Relaxed structures from a DFT study of interstitial C near the interface of Al2O3 on 4H-SiC(0001)

They can include metastable forms and reference structures, such as a clean host or a free molecule. Learned potentials proposed many of the starting structures, and made any amorphous part.

A periodic cell (Al50C76H4O81Si75, charge +3, net moment 1 μB), relaxed in r2SCAN:
286
Lattice="11.0974 0 0 -0.4268 11.0892 0 0.2194 0.2714 24.2736" pbc="T T T"
C 8.161 0.778 0.116
C 10.303 3.058 0.206
C 7.291 3.727 0.203
C 4.257 4.426 0.169
C 6.459 6.638 0.215
C 0.406 8.183 0.199
C 8.653 8.891 0.245
C 5.56 9.615 0.176
C 0.038 0.077 0.261
C 5.153 1.5 0.303
C 3.396 7.505 0.267
C 2.549 10.472 0.263
C 2.195 2.326 0.356
C 1.261 5.213 0.362
C 9.431 5.953 0.417
Si 6.465 0.244 0.8
Si 8.584 2.499 0.784
Si 5.589 3.251 0.834
Si 4.72 6.168 0.762
Si 6.864 8.374 0.788
Si 0.442 1.826 0.874
Si 7.704 5.423 0.896
Si 1.678 6.991 0.869
Si 3.905 9.186 0.906
Si 0.852 9.852 0.886
Si 8.97 10.648 0.853
Si 3.474 1.055 0.98
Si 2.624 4.036 0.999
Si 10.676 4.71 1.046
Si 9.885 7.666 0.979
C 6.438 0.277 2.719
C 8.569 2.501 2.719
C 5.569 3.247 2.742
C 4.699 6.206 2.699
C 6.872 8.418 2.706
C 8.993 10.646 2.745
C 3.441 1.036 2.819
C 0.462 1.781 2.768
C 2.583 4.003 2.842
C 7.698 5.449 2.783
C 1.715 6.944 2.772
C 9.847 7.683 2.833
C 3.855 9.184 2.773
C 0.881 9.902 2.766
C 10.684 4.717 2.878
Si 1.724 0.536 3.411
Si 9.838 1.282 3.383
Si 6.862 2.006 3.357
Si 3.88 2.766 3.427
Si 8.962 4.211 3.425
Si 5.983 4.973 3.376
Si 3.011 5.735 3.412
Si 8.123 7.18 3.395
Si 5.153 7.924 3.353
Si 2.153 8.665 3.408
Si 10.264 9.416 3.407
Si 7.282 10.139 3.368
Si 4.314 10.889 3.41
Si 0.876 3.487 3.455
Si 0.023 6.451 3.453
C 1.722 0.529 5.302
C 9.836 1.278 5.286
C 6.848 2.006 5.27
C 3.859 2.75 5.309
C 0.872 3.484 5.336
C 8.968 4.223 5.318
C 5.974 4.972 5.277
C 2.998 5.715 5.306
C 0.014 6.448 5.333
C 8.115 7.189 5.289
C 5.135 7.923 5.264
C 2.148 8.659 5.302
C 10.261 9.421 5.292
C 7.272 10.139 5.271
C 4.29 10.882 5.297
Si 6.423 0.281 5.906
Si 3.43 1.021 5.92
Si 0.444 1.757 5.934
Si 8.549 2.496 5.916
Si 5.568 3.24 5.899
Si 2.58 3.983 5.935
Si 10.682 4.717 5.938
Si 7.68 5.464 5.896
Si 4.701 6.205 5.908
Si 1.72 6.936 5.942
Si 9.824 7.699 5.898
Si 6.835 8.42 5.9
Si 3.857 9.154 5.915
Si 0.871 9.892 5.923
Si 8.973 10.645 5.904
C 6.41 0.274 7.798
C 3.425 1.015 7.808
C 0.445 1.752 7.826
C 8.549 2.496 7.816
C 5.563 3.238 7.784
C 2.575 3.971 7.827
C 10.68 4.718 7.848
C 7.678 5.466 7.797
C 4.686 6.199 7.802
C 1.706 6.918 7.837
C 9.815 7.71 7.778
C 6.822 8.418 7.801
C 3.844 9.148 7.814
C 0.868 9.876 7.813
C 8.965 10.645 7.796
Si 9.404 5.994 8.344
Si 8.102 0.772 8.436
Si 5.135 1.51 8.417
Si 7.261 3.727 8.396
Si 4.288 4.464 8.427
Si 6.376 6.7 8.407
Si 0.423 8.151 8.437
Si 8.521 8.931 8.415
Si 5.543 9.644 8.449
Si 2.568 10.386 8.447
Si 10.683 11.103 8.424
Si 2.159 2.243 8.453
Si 10.26 2.981 8.453
Si 1.297 5.188 8.475
Si 3.404 7.429 8.451
C 9.127 6.186 10.181
C 8.076 0.785 10.342
C 5.135 1.514 10.292
C 10.278 2.91 10.348
C 7.265 3.74 10.308
C 4.318 4.451 10.325
C 6.276 6.722 10.335
C 0.392 8.106 10.347
C 8.472 8.98 10.312
C 10.686 11.051 10.309
C 2.174 2.234 10.378
C 1.363 5.147 10.392
C 3.354 7.426 10.351
C 5.522 9.633 10.36
C 2.559 10.384 10.358
Si 7.512 5.497 10.758
Si 0.471 1.651 10.926
Si 8.541 2.485 10.918
Si 5.576 3.211 10.93
Si 0.869 9.833 10.945
Si 8.95 10.684 10.929
Si 6.362 0.269 10.977
Si 3.461 1.017 10.976
Si 2.668 3.942 10.974
Si 4.615 6.196 10.954
Si 1.684 6.883 11.002
Si 9.765 7.884 10.978
Si 6.787 8.417 10.982
Si 3.817 9.134 10.967
Si 11.034 4.373 11.237
C 9.605 5.471 11.243
O 8.654 5.293 12.205
H 0.475 1.592 12.4
H 4.632 6.17 12.444
O 6.169 0.269 12.599
O 3.628 1.099 12.645
O 8.482 2.463 12.574
O 5.61 3.163 12.594
O 2.815 3.991 12.646
O 9.653 7.936 12.642
O 6.863 8.186 12.582
O 3.72 9.204 12.621
O 0.849 9.606 12.584
O 9.076 10.73 12.562
O 1.778 6.842 12.657
O -0.02 4.147 12.801
Al 4.258 10.783 13.489
Al 3.948 2.838 13.638
Al 9.493 3.956 13.717
Al 8.121 7.866 13.697
Al 2.023 8.453 13.706
Al 10.324 9.488 13.72
Al 9.586 0.975 13.827
Al 6.915 2.415 13.776
Al 2.583 5.404 13.98
O 10.279 2.498 14.366
O 10.64 11.151 14.356
O 7.765 3.887 14.493
O 7.945 1.05 14.597
O 2.729 10.17 14.597
O 5.17 1.94 14.651
O 3.969 4.391 14.748
O 2.909 7.087 14.731
O 8.737 9.181 14.696
O 2.164 1.823 14.817
O 0.48 8.677 14.792
Al 1.223 11.198 14.912
O 9.842 5.237 14.976
Al 0.758 2.861 15.089
O 1.327 4.587 15.061
O 5.201 10.412 15.116
O 7.753 6.937 15.17
Al 8.048 5.22 15.665
Al 6.684 11.206 15.789
Al 0.158 5.531 16.027
Al 3.871 9.629 16.078
Al 4.773 1.44 16.287
Al 8.203 8.505 16.305
Al 4.489 4.438 16.435
Al 2.884 7.182 16.499
Al 0.431 8.635 16.631
O 0.66 10.759 16.607
O 11.096 2.44 16.698
O 6.289 4.422 16.737
O 1.025 6.912 16.677
O 4.573 8.023 16.821
O 2.353 8.914 16.843
O 6.436 1.418 16.901
O 7.392 10.076 16.932
O 3.514 11.152 17.003
O 4.093 2.825 17.165
O 9.759 8.512 17.162
O 8.969 5.138 17.253
O 3.304 5.568 17.287
Al 0.301 0.987 17.624
Al 6.898 2.993 17.687
O 0.366 4.755 17.691
O 7.335 7.481 17.68
Al 10.101 3.595 17.776
Al 1.975 10.482 17.86
O 8.581 2.67 18.078
Al 5.667 7.803 18.204
Al 8.688 6.508 18.346
O 1.915 1.129 18.415
Al 1.918 5.208 18.427
Al 3.329 2.167 18.616
O 0.617 9.107 18.607
O 9.716 11.238 18.572
Al 7.134 10.351 18.713
O 5.569 9.501 18.902
Al 9.937 9.12 18.998
O 10.674 2.615 19.248
O 2.417 3.597 19.23
O 6.192 3.477 19.345
Al 9.184 1.487 19.406
O 9.847 7.275 19.424
O 2.728 10.014 19.352
O 4.643 1.2 19.479
O 5.399 6.48 19.5
O 7.405 0.852 19.558
O 8.207 9.323 19.606
O 8.171 5.513 19.726
O 1.715 6.473 19.691
Al 4.332 10.483 19.69
Al 1.81 8.432 19.82
Al 6.508 5.132 19.926
Al 1.052 2.856 20.123
Al 5.958 2.063 20.441
O 3.41 8.148 20.602
Al 9.445 6.295 20.91
Al 4.444 6.892 21.032
O 10.218 9.698 20.96
O 1.535 1.372 21.053
O 9.637 1.17 21.213
O 0.691 4.197 21.185
Al 1.516 5.83 21.423
Al 8.514 9.186 21.399
Al 11.174 0.269 21.469
O 1.375 9.087 21.51
O 4.507 10.353 21.46
O 4.435 2.569 21.598
O 3.431 5.485 21.596
O 11.026 6.839 21.744
O 8.281 7.396 21.697
O 7.215 2.344 21.794
O 6.458 5.154 21.764
O 5.722 7.887 21.862
O 9.248 4.693 22.005
Al 3.032 9.326 22.027
O 7.269 10.364 21.96
Al 3.015 1.444 22.111
Al 8.264 0.945 22.368
Al 7.66 3.962 22.507
Al -0.012 8.525 22.503
Al 5.756 9.605 22.481
Al 3.942 4.073 22.598
Al 6.885 6.788 22.557
Al 10.838 4.2 22.714
O 2.729 10.956 23.044
O 0.38 0.332 23.142
O 3.493 8.039 23.131
O 9.352 9.144 23.115
O 2.606 2.814 23.171
O 1.229 5.247 23.224
H 5.35 1.764 23.482
H 9.702 6.271 23.603

A periodic cell (Al50C76H4O81Si75, charge +3, net moment 1 μB), relaxed in r2SCAN:
286
Lattice="11.0974 0 0 -0.4268 11.0892 0 0.2194 0.2714 24.2736" pbc="T T T"
C 8.173 0.783 0.114
C 10.313 3.061 0.21
C 7.302 3.731 0.204
C 4.27 4.431 0.167
C 6.469 6.644 0.215
C 0.417 8.188 0.195
C 8.664 8.897 0.247
C 5.569 9.621 0.171
C 0.049 0.085 0.257
C 5.166 1.508 0.303
C 3.408 7.511 0.264
C 2.56 10.479 0.26
C 2.205 2.331 0.355
C 1.272 5.215 0.352
C 9.444 5.959 0.415
Si 6.478 0.251 0.797
Si 8.596 2.503 0.784
Si 5.602 3.258 0.836
Si 4.733 6.174 0.762
Si 6.876 8.382 0.783
Si 0.455 1.831 0.876
Si 7.716 5.43 0.892
Si 1.691 6.994 0.86
Si 3.918 9.193 0.902
Si 0.865 9.859 0.878
Si 8.982 10.655 0.85
Si 3.489 1.064 0.978
Si 2.638 4.042 0.995
Si 10.689 4.715 1.042
Si 9.898 7.672 0.977
C 6.457 0.288 2.717
C 8.588 2.51 2.718
C 5.59 3.259 2.744
C 4.722 6.216 2.7
C 6.891 8.43 2.702
C 9.013 10.659 2.742
C 3.463 1.049 2.819
C 0.481 1.791 2.769
C 2.606 4.013 2.839
C 7.718 5.458 2.778
C 1.737 6.952 2.765
C 9.867 7.693 2.831
C 3.876 9.194 2.77
C 0.901 9.914 2.759
C 10.705 4.725 2.874
Si 1.747 0.548 3.406
Si 9.857 1.294 3.383
Si 6.881 2.018 3.358
Si 3.904 2.779 3.432
Si 8.982 4.221 3.42
Si 6.006 4.983 3.379
Si 3.037 5.745 3.409
Si 0.047 6.461 3.445
Si 8.142 7.19 3.387
Si 5.175 7.935 3.352
Si 2.176 8.677 3.398
Si 10.285 9.43 3.397
Si 7.303 10.151 3.366
Si 4.336 10.901 3.407
Si 0.901 3.498 3.45
C 1.752 0.545 5.297
C 9.86 1.294 5.289
C 6.872 2.022 5.271
C 3.893 2.769 5.318
C 0.907 3.495 5.328
C 8.994 4.236 5.309
C 6.008 4.987 5.283
C 3.037 5.728 5.303
C 0.046 6.461 5.326
C 8.138 7.202 5.28
C 5.165 7.938 5.265
C 2.177 8.677 5.291
C 10.287 9.439 5.282
C 7.299 10.155 5.269
C 4.317 10.897 5.294
Si 6.45 0.298 5.905
Si 3.462 1.038 5.92
Si 0.472 1.771 5.927
Si 8.568 2.514 5.918
Si 5.604 3.261 5.917
Si 2.611 4.002 5.943
Si 10.712 4.721 5.919
Si 7.716 5.478 5.901
Si 4.742 6.22 5.917
Si 1.762 6.951 5.92
Si 9.845 7.713 5.866
Si 6.864 8.438 5.903
Si 3.889 9.17 5.909
Si 0.899 9.911 5.904
Si 8.998 10.66 5.904
C 9.82 7.738 7.743
C 6.439 0.295 7.796
C 3.459 1.036 7.808
C 0.478 1.762 7.819
C 8.564 2.517 7.818
C 5.61 3.268 7.812
C 2.601 4.007 7.834
C 10.709 4.702 7.811
C 7.729 5.492 7.802
C 4.746 6.219 7.815
C 1.773 6.947 7.815
C 6.856 8.441 7.802
C 3.881 9.17 7.81
C 0.896 9.898 7.802
C 8.993 10.664 7.801
Si 9.459 5.983 8.321
Si 0.464 8.154 8.332
Si 8.127 0.793 8.436
Si 5.172 1.537 8.423
Si 2.192 2.272 8.442
Si 10.278 2.979 8.421
Si 4.32 4.489 8.441
Si 6.451 6.717 8.437
Si 3.469 7.448 8.441
Si 8.55 8.95 8.419
Si 5.58 9.669 8.449
Si 2.603 10.402 8.434
Si 10.71 11.123 8.418
Si 7.312 3.779 8.452
Si 1.297 5.242 8.475
C 10.809 6.73 9.754
C 8.105 0.799 10.338
C 5.174 1.546 10.299
C 10.28 2.95 10.319
C 4.348 4.477 10.346
C 9.58 6.12 10.304
C 6.471 6.725 10.33
C 0.349 7.994 10.336
C 8.521 8.976 10.326
C 2.577 10.376 10.344
C 10.708 11.082 10.312
C 2.208 2.247 10.359
C 7.353 3.828 10.386
C 1.381 5.138 10.405
C 3.459 7.433 10.354
C 5.557 9.665 10.358
Si 0.497 1.725 10.91
Si 8.555 2.505 10.924
Si 8.968 10.692 10.935
Si 6.395 0.298 10.99
Si 3.489 1.037 10.969
Si 5.628 3.259 10.951
Si 2.678 3.942 10.982
Si 10.782 4.606 10.98
Si 4.77 6.203 10.957
Si 1.834 6.831 11.025
Si 6.818 8.451 11.011
Si 3.867 9.157 10.975
Si 0.886 9.901 10.965
Si 7.711 5.563 11.077
Si 9.703 7.859 11.128
H 0.515 1.68 12.382
H 4.754 6.196 12.447
O 10.494 4.719 12.517
O 6.19 0.34 12.617
O 3.629 1.114 12.637
O 8.445 2.446 12.577
O 5.603 3.178 12.614
O 6.872 8.322 12.606
O 3.762 9.247 12.618
O 0.878 9.581 12.555
O 9.069 10.748 12.564
O 2.783 3.986 12.657
O 7.97 5.778 12.657
O 1.825 6.855 12.657
O 9.7 7.918 12.731
Al 4.267 10.813 13.498
Al 3.976 2.858 13.618
Al 8.027 7.483 13.635
Al 9.36 4.093 13.722
Al 1.993 8.484 13.728
Al 9.582 1.066 13.772
Al 6.898 2.358 13.777
Al 10.147 9.46 13.803
Al 2.582 5.41 13.992
O 10.37 2.638 14.117
O 10.547 11.153 14.384
O 7.979 1.038 14.62
O 5.145 1.918 14.645
O 7.737 3.787 14.586
O 2.701 10.154 14.594
O 2.88 7.093 14.742
O 8.63 8.974 14.663
O 2.103 1.768 14.847
O 3.948 4.387 14.755
O 0.444 8.734 14.797
Al 1.148 11.146 14.921
O 1.258 4.587 14.965
Al 0.731 2.843 15.075
O 9.76 5.245 15.06
O 5.173 10.431 15.129
O 7.599 6.833 15.267
Al 7.918 5.143 15.762
Al 6.699 11.172 15.785
Al 0.128 5.52 16.004
Al 3.842 9.619 16.08
Al 4.763 1.4 16.279
Al 8.127 8.406 16.279
Al 4.466 4.419 16.443
Al 2.852 7.179 16.51
O 10.97 2.399 16.619
Al 0.381 8.622 16.64
O 0.604 10.737 16.623
O 0.991 6.899 16.659
O 6.266 4.396 16.757
O 4.537 8.012 16.833
O 2.316 8.905 16.845
O 6.424 1.388 16.896
O 7.36 10.024 16.931
O 3.483 11.135 17.014
O 4.084 2.8 17.154
O 9.704 8.469 17.157
O 8.901 5.075 17.326
O 3.269 5.549 17.273
Al 0.246 0.99 17.617
O 0.356 4.705 17.641
Al 6.87 2.95 17.705
O 7.293 7.45 17.734
Al 10.049 3.577 17.753
Al 1.933 10.473 17.858
O 8.55 2.628 18.099
Al 5.628 7.783 18.221
O 1.877 1.133 18.39
Al 1.887 5.185 18.415
Al 8.653 6.485 18.375
Al 3.308 2.148 18.601
O 0.58 9.081 18.605
O 9.677 11.206 18.563
Al 7.107 10.318 18.707
O 5.536 9.483 18.907
Al 9.896 9.099 18.982
O 10.678 2.57 19.196
O 2.401 3.584 19.216
Al 9.159 1.453 19.404
O 6.17 3.46 19.354
O 9.827 7.254 19.432
O 2.689 10.012 19.355
O 4.615 1.191 19.478
O 5.357 6.455 19.511
O 7.373 0.822 19.566
O 8.181 9.304 19.619
O 1.692 6.452 19.678
Al 4.301 10.475 19.68
O 8.137 5.51 19.773
Al 1.779 8.425 19.821
Al 6.476 5.115 19.94
Al 1.036 2.834 20.104
Al 5.942 2.042 20.447
O 3.38 8.136 20.6
Al 9.432 6.287 20.925
O 1.532 1.361 21.041
Al 4.422 6.889 21.041
O 10.205 9.692 20.956
O 9.634 1.165 21.205
O 0.674 4.175 21.173
Al 1.506 5.81 21.412
Al 8.508 9.182 21.404
O 4.496 10.343 21.45
Al 11.171 0.256 21.466
O 1.361 9.097 21.514
O 4.435 2.56 21.601
O 3.417 5.476 21.598
O 11.026 6.833 21.743
O 8.282 7.395 21.723
O 7.211 2.337 21.794
O 6.435 5.142 21.782
O 5.716 7.881 21.854
O 9.247 4.686 22.015
Al 3.022 9.325 22.023
O 7.266 10.361 21.968
Al 3.007 1.445 22.107
Al 8.263 0.942 22.367
Al 7.655 3.956 22.508
Al -0.016 8.518 22.502
Al 5.749 9.601 22.474
Al 3.951 4.071 22.597
Al 6.874 6.783 22.557
Al 10.838 4.186 22.713
O 2.733 10.959 23.043
O 0.389 0.363 23.137
O 3.503 8.044 23.126
O 9.362 9.157 23.117
O 2.609 2.816 23.17
O 1.228 5.238 23.215
H 5.362 1.774 23.483
H 9.717 6.276 23.601

A periodic cell (Al50C76H4O81Si75, charge +4), relaxed in r2SCAN:
286
Lattice="11.0974 0 0 -0.4268 11.0892 0 0.2194 0.2714 24.2736" pbc="T T T"
C 8.173 0.783 0.111
C 0.044 0.087 0.241
C 10.312 3.058 0.206
C 7.302 3.732 0.199
C 4.268 4.436 0.165
C 6.467 6.645 0.211
C 0.412 8.187 0.192
C 8.662 8.895 0.242
C 5.568 9.624 0.168
C 2.552 10.489 0.247
C 5.167 1.512 0.3
C 2.204 2.336 0.344
C 1.264 5.211 0.338
C 3.4 7.524 0.256
C 9.443 5.957 0.413
Si 6.483 0.25 0.798
Si 8.597 2.5 0.783
Si 5.608 3.259 0.838
Si 4.739 6.172 0.767
Si 6.876 8.379 0.785
Si 0.458 1.83 0.878
Si 7.716 5.426 0.893
Si 1.691 6.992 0.865
Si 3.927 9.197 0.91
Si 0.87 9.852 0.88
Si 8.982 10.65 0.852
Si 3.495 1.065 0.979
Si 2.648 4.04 0.998
Si 10.685 4.707 1.044
Si 9.897 7.667 0.979
C 6.456 0.29 2.716
C 8.586 2.512 2.715
C 5.588 3.262 2.742
C 4.718 6.22 2.698
C 6.889 8.432 2.702
C 9.013 10.661 2.741
C 3.461 1.051 2.817
C 0.481 1.792 2.766
C 2.603 4.016 2.837
C 7.715 5.46 2.776
C 1.735 6.952 2.764
C 9.865 7.693 2.829
C 3.874 9.197 2.77
C 0.899 9.916 2.755
C 10.703 4.726 2.873
Si 1.747 0.549 3.409
Si 9.857 1.294 3.386
Si 6.883 2.019 3.363
Si 3.906 2.779 3.436
Si 8.981 4.221 3.424
Si 6.007 4.984 3.384
Si 3.037 5.745 3.416
Si 0.044 6.459 3.449
Si 8.141 7.189 3.391
Si 5.177 7.936 3.36
Si 2.176 8.677 3.402
Si 10.284 9.429 3.401
Si 7.304 10.152 3.369
Si 4.338 10.903 3.412
Si 0.9 3.498 3.454
C 1.75 0.547 5.296
C 9.858 1.296 5.287
C 6.87 2.024 5.271
C 3.891 2.77 5.317
C 0.905 3.497 5.328
C 8.992 4.238 5.309
C 6.006 4.989 5.282
C 3.035 5.73 5.305
C 0.044 6.462 5.325
C 8.135 7.204 5.279
C 5.163 7.94 5.266
C 2.176 8.678 5.291
C 10.286 9.44 5.282
C 7.298 10.156 5.268
C 4.316 10.899 5.294
Si 6.448 0.301 5.91
Si 3.46 1.04 5.924
Si 0.47 1.773 5.931
Si 8.567 2.516 5.923
Si 5.602 3.263 5.922
Si 2.609 4.004 5.948
Si 10.71 4.723 5.924
Si 7.713 5.481 5.906
Si 4.739 6.222 5.923
Si 1.759 6.952 5.926
Si 9.842 7.716 5.871
Si 6.863 8.44 5.909
Si 3.886 9.173 5.914
Si 0.896 9.913 5.908
Si 8.997 10.663 5.908
C 9.821 7.738 7.743
C 6.438 0.297 7.796
C 3.458 1.038 7.808
C 0.477 1.765 7.819
C 8.563 2.518 7.818
C 5.609 3.27 7.813
C 2.601 4.008 7.835
C 10.706 4.705 7.813
C 7.727 5.494 7.802
C 4.744 6.221 7.816
C 1.77 6.95 7.816
C 6.855 8.443 7.802
C 3.88 9.172 7.81
C 0.895 9.901 7.801
C 8.993 10.665 7.8
Si 9.455 5.985 8.325
Si 0.463 8.159 8.335
Si 8.125 0.795 8.44
Si 5.171 1.539 8.427
Si 2.191 2.273 8.447
Si 10.277 2.981 8.425
Si 4.319 4.491 8.446
Si 6.448 6.719 8.441
Si 3.467 7.45 8.445
Si 8.548 8.951 8.422
Si 2.601 10.404 8.438
Si 10.709 11.126 8.421
Si 7.31 3.781 8.456
Si 1.296 5.243 8.478
Si 5.579 9.671 8.453
C 10.805 6.736 9.772
C 8.104 0.801 10.338
C 5.173 1.548 10.299
C 10.279 2.951 10.32
C 4.347 4.478 10.347
C 9.578 6.122 10.301
C 6.468 6.728 10.33
C 0.347 7.995 10.331
C 8.518 8.98 10.326
C 2.576 10.377 10.344
C 10.706 11.083 10.312
C 2.207 2.248 10.36
C 7.351 3.83 10.387
C 1.38 5.138 10.406
C 3.457 7.435 10.354
C 5.555 9.667 10.357
Si 0.497 1.726 10.913
Si 8.554 2.507 10.928
Si 8.967 10.695 10.939
Si 6.394 0.3 10.992
Si 3.489 1.038 10.971
Si 5.626 3.259 10.956
Si 2.677 3.942 10.986
Si 10.783 4.604 10.985
Si 4.768 6.204 10.961
Si 1.835 6.83 11.028
Si 6.815 8.454 11.014
Si 3.866 9.159 10.978
Si 0.886 9.907 10.971
Si 7.703 5.564 11.083
Si 9.697 7.864 11.129
H 0.516 1.681 12.385
H 4.753 6.199 12.45
O 10.487 4.723 12.518
O 6.19 0.341 12.617
O 3.627 1.112 12.637
O 8.445 2.45 12.579
O 5.6 3.178 12.616
O 6.87 8.327 12.607
O 3.761 9.248 12.619
O 0.878 9.581 12.557
O 9.07 10.75 12.565
O 2.78 3.985 12.658
O 7.964 5.785 12.658
O 1.822 6.858 12.657
O 9.701 7.918 12.73
Al 4.269 10.814 13.501
Al 3.969 2.853 13.624
Al 8.024 7.486 13.637
Al 9.362 4.087 13.728
Al 1.995 8.482 13.731
Al 9.585 1.063 13.778
Al 6.898 2.358 13.78
Al 10.152 9.458 13.807
Al 2.585 5.407 13.995
O 10.375 2.635 14.117
O 10.553 11.151 14.385
O 7.981 1.038 14.62
O 5.146 1.914 14.644
O 7.738 3.787 14.588
O 2.702 10.154 14.597
O 2.882 7.092 14.74
O 8.632 8.975 14.663
O 2.111 1.772 14.845
O 3.949 4.384 14.754
O 0.446 8.726 14.798
Al 1.154 11.149 14.92
O 1.26 4.587 14.964
Al 0.735 2.843 15.076
O 9.76 5.243 15.063
O 5.173 10.432 15.132
O 7.6 6.835 15.269
Al 7.917 5.144 15.762
Al 6.702 11.17 15.784
Al 0.129 5.52 16.001
Al 3.843 9.618 16.081
Al 4.766 1.394 16.277
Al 8.13 8.404 16.277
Al 4.47 4.418 16.44
Al 2.858 7.177 16.508
O 10.974 2.394 16.619
Al 0.387 8.617 16.637
O 0.611 10.736 16.622
O 0.997 6.894 16.665
O 6.268 4.398 16.755
O 4.542 8.012 16.829
O 2.319 8.902 16.849
O 6.426 1.383 16.898
O 7.363 10.022 16.932
O 3.487 11.132 17.023
O 4.089 2.797 17.151
O 9.709 8.466 17.155
O 8.897 5.069 17.328
O 3.275 5.548 17.271
Al 0.249 0.985 17.612
O 0.353 4.702 17.638
Al 6.874 2.95 17.694
Al 10.048 3.574 17.748
O 7.3 7.451 17.736
Al 1.935 10.471 17.86
O 8.551 2.619 18.094
Al 5.633 7.783 18.21
O 1.876 1.133 18.395
Al 1.887 5.185 18.401
Al 8.658 6.482 18.372
Al 3.309 2.149 18.593
O 0.581 9.082 18.607
O 9.686 11.203 18.57
Al 7.107 10.318 18.705
O 5.538 9.479 18.911
Al 9.896 9.097 18.969
O 10.673 2.574 19.201
O 2.404 3.586 19.212
O 6.177 3.455 19.348
Al 9.163 1.453 19.4
O 9.828 7.256 19.435
O 2.69 10.008 19.361
O 4.613 1.192 19.483
O 5.363 6.449 19.5
O 7.374 0.82 19.574
O 8.186 9.309 19.619
O 1.691 6.449 19.672
Al 4.302 10.478 19.671
O 8.141 5.511 19.775
Al 1.779 8.419 19.813
Al 6.481 5.11 19.928
Al 1.041 2.831 20.092
Al 5.954 2.035 20.434
O 3.377 8.126 20.602
Al 9.431 6.286 20.921
O 1.534 1.36 21.042
Al 4.427 6.878 21.017
O 10.208 9.682 20.973
O 9.638 1.16 21.207
O 0.684 4.168 21.176
Al 1.509 5.807 21.396
Al 8.505 9.179 21.398
O 4.492 10.342 21.447
Al 11.175 0.253 21.455
O 1.363 9.093 21.513
O 4.44 2.56 21.605
O 3.418 5.477 21.598
O 11.027 6.823 21.748
O 8.282 7.394 21.727
O 7.211 2.334 21.795
O 6.43 5.138 21.777
O 5.705 7.874 21.855
O 9.246 4.683 22.015
Al 3.024 9.32 22.005
O 7.264 10.356 21.971
Al 3.014 1.447 22.093
Al 8.262 0.938 22.357
Al 7.654 3.953 22.498
Al 6.87 6.779 22.548
Al -0.024 8.518 22.484
Al 5.745 9.598 22.466
Al 3.961 4.073 22.585
Al 10.835 4.18 22.701
O 2.731 10.961 23.046
O 0.395 0.368 23.135
O 3.498 8.058 23.135
O 9.357 9.156 23.122
O 2.611 2.816 23.171
O 1.23 5.236 23.218
H 5.363 1.779 23.479
H 9.714 6.274 23.599
